Q: What does r2SCAN+rVV10 give for a shorted capacitor of wurtzite AlN (0001) between Al-ended NiAl(001) electrodes (8 cation planes thick, CsCl-type NiAl strained to fit the film, abrupt single-domain model, at the interface that the polarization points away from) (remark: not checked against measurements; the electrode is strained by up to 6.0%)?
A: The interfacial N–Al contact density (N in the film, Al in the electrode) is 10.3 per nm², the smallest interatomic separation between film-side N and electrode-side Al is 1.93 Å, the average N(film)–Al(electrode) bond length is 1.96 Å, the number of film–electrode Al–Al contacts per unit area is 6.9 per nm², the closest-contact distance d_min from film-side Al to electrode-side Al is 2.84 Å and the mean separation of contacting Al atoms, one in the film and one in the electrode is 2.85 Å.

Q: What does PBEsol ΔSCF on r2SCAN+rVV10 geometries give for a surface Al atom (bonded to 3 N, and to C of the adsorbate; 0.2 Å above the adsorbate-free surface's top heavy atom) beside reacted SiMe4 (split into C3H9Si (on Al and N) and CH3 (on Al)) on pristine AlN (101̄0) facet (coverage 1.08 × 10¹⁴ cm⁻²) (remark: its lab check passed, but had no case like this; its calibration, in a metal, may not carry over; other products may be lower)?
A: The Al 2p3/2 binding energy (referenced to the vacuum level of the adsorbate-free surface, calibrated to one measured line) is 77.78 eV.

Q: What does DFT (r2SCAN) give for a near-interfacial As-centered dangling bond (back-bond atoms: 2 Ga) in Al₂O₃-covered, As-terminated GaAs(001) (0.7 Å into the GaAs from interface 1, the upper As-terminated (001) face of GaAs against Al2O3, total charge +1, reaction: As-H + H in a bond of the channel → bare As + H2) (remark: one path at one site in one model; the bonds that change differ from those named; an end point may not be fully relaxed; the path dips below its start; the reactants have a lower arrangement; not checked against measurements)?
A: The initial-state energy relative to an isolated neutral dangling bond, gas-phase H₂ and a hole at the valence-band maximum of GaAs is 0.12 eV.

Q: What does PBE0-D3(BJ)/SMD//B3LYP-D4 give for the aqueous oxidation of the Si-Si bond of Si(SiH3)F2-SiH3 (a cluster model of silicon) by ClO⁻ (3 further explicit waters, etchant at 1 mol/L, multistep oxidation) (remark: this method missed its lab check; rough, as its top isn't a saddle)?
A: The Gibbs free energy barrier at 25 °C (largest rise from the reactants or any preceding minimum, including off-path minima) is 41.0 kJ/mol and the base-10 logarithm of the per-bond Eyring rate in s⁻¹ at 25 °C and an etchant concentration of 1 mol L⁻¹ is 5.6.

Task: estimate the r2SCAN+rVV10 result for LaScO₃ (4H) (P31c, cell relaxed at zero pressure) (remark: not checked against measurements; the 4H hexagonal cell's phonons weren't tested).
Answer: shortest cell length 5.748 Å, median of the lattice constants a, b and c 5.748 Å, longest unit-cell edge 9.878 Å, cell volume divided by the number of formula units 70.65 Å³ and Δr_max from ideal atomic positions 0.83 Å

Q: What does HSE06 on r2SCAN+rVV10 geometries give for RP Ca₄Ti₃O₁₀ (under stress-free conditions) (remark: not checked against measurements; the Ruddlesden-Popper cell can't hold tilts that may lower it)?
A: The energy relative to 3 perovskite CaTiO3 + 1 rock-salt CaO is 68.4 meV per formula unit.

Q: What does ωB97M-V//ωB97X-D3(BJ) give for the gas-phase dissociation SnFI⁺ → SnI⁺ + F (remark: not checked against measurements)?
A: The dissociation energy at 0 K is 2.87 eV.

Task: estimate the DFT (r2SCAN) result for an O atom (bonded to 4 Zn; to 1 Ga and 2 Zn without the defect; 3.58 Å from the defect) at an O vacancy (charge 0; the missing O was bonded to 2 Ga and 1 Zn; nearest metals Ga at 2.3 Å, Zn at 2.7 Å, Ga at 3.1 Å, Ga at 3.2 Å and Zn at 3.5 Å) in amorphous InGaZnO4 (remark: not checked against measurements; a learned potential made the glass; includes a lasting rearrangement of the glass; with the core hole its sign may differ).
Answer: O 1s XPS binding energy shift (initial-state approximation) referenced to the mean of all O sites in the defect-free film -0.05 eV and defect-induced initial-state shift in the O 1s binding energy of the same atom -0.43 eV

Q: What does transition-state theory on HSE06-D3(BJ) on r2SCAN+rVV10 geometries give for a single He atom interacting with a perfect free-standing graphene monolayer (remark: not checked against measurements; rough, by a factor of ten or more; no tunnelling)?
A: The log10 of the through-sheet barrier-crossing rate (s⁻¹ per pore, from the gas phase at 1 bar, 25 °C) is -171.4 and the log10 of the through-sheet barrier-crossing rate (s⁻¹ per pore, from the gas phase at 1 bar, 400 °C) is -72.4.

Task: estimate the optB88-vdW//rev-vdW-DF2 result for the surface reaction Al(N(CH₃)₂)F(ads) → AlF(ads) + N(CH₃)₂(ads) on RhAl(110) with Al/Rh termination (remark: the same calculation in rev-vdW-DF2 missed its lab check).
Answer: ETS − EIS, with the adsorbed reactant as initial state 0.71 eV

Q: What does transition-state theory on ωB97M(2)//ωB97M-V give for the gas-phase reaction V(OtBu)4 → V(OH)(OtBu)3 + Me2C=CH2 (remark: not checked against measurements)?
A: The base-10 logarithm of the high-pressure limiting rate constant (in s⁻¹) at 200 °C is -10.6, the base-10 logarithm of the high-pressure limiting rate constant (in s⁻¹) at 300 °C is -6.2 and the base-10 logarithm of the high-pressure limiting rate constant (in s⁻¹) at 400 °C is -3.1.

Q: What does ωB97X-D3(BJ) give for gaseous ScCl3(NH3)⁺ (doublet, cation of: amminetrichloroscandium)?
A: The zero-point energy EZP is 1.149 eV, the ω_min (harmonic) is 38 cm^-1 and the highest vibrational frequency in the harmonic approximation is 3542 cm^-1.

Q: What does LC-ωPBE-D3(BJ)/SMD//B3LYP-D4 give for the aqueous cleavage of the Si-O bond of Si(OSiH3)2(SiH3)-OSiH3 (a cluster model of silicon's native oxide) by HF2⁻ (3 further explicit waters, etchant at 1 mol/L, associative path) (remark: this method missed its lab check; the change with temperature is unreliable)?
A: The base-10 logarithm of the per-bond Eyring rate in s⁻¹ at 80 °C and an etchant concentration of 1 mol L⁻¹ is 2.4.

Q: What does DFT-LDA give for Sr-deficient perovskite SrTiO₃ with 1 Sr-site vacancy and 2 Sr-site Y per 8 f.u. (lowest arrangement found, stress-free, space group Pmm2, pseudocubic axes a ≤ b ≤ c, single domain at 0 K and fixed strain) (remark: the same calculation in r2SCAN+rVV10 missed its lab check; the cell is polar, so this may be a frozen ferroelectric's response; omits the quantum motion that keeps real SrTiO3 non-polar)?
A: The differential permittivity along b averaged over fields from −1 to +1 MV/cm is 74.4, the ΔPb from 0 to 1 MV/cm (E ∥ b) is 6.50 μC cm⁻² and the stored energy density U under an electric field of 1 MV/cm along b is 3.18 J/cm³.

Q: What does optB88-vdW//rev-vdW-DF2 give for the reaction Ni(CH2CHCH)(Cp)* → Ni(Cp)* + CH2CHCH* on Ni-terminated δ-Ni2Si(100) (axes b < a < c) (remark: the same calculation in rev-vdW-DF2 missed its lab check)?
A: The ETS − EIS, with the adsorbed reactant as initial state is 0.37 eV.

Q: What does r2SCAN+rVV10 give for the reaction Si-O + HF → Si-F + H-O of one molecule with one Si-O bond in Hf₂Si₂O₅N₂ with an amorphous structure (at one 1.6 Å bond picked for a low transition state, with the attacked Si bonded to 3 O and 1 N, and the leaving O to 1 Si and 1 Hf at an angle of 137° to the bond, before the molecule comes) (remark: a learned potential made the glass)?
A: The net atomic charge on the attacked Si (Bader) is 3.18 e and the QTAIM charge of the leaving O atom is -1.48 e.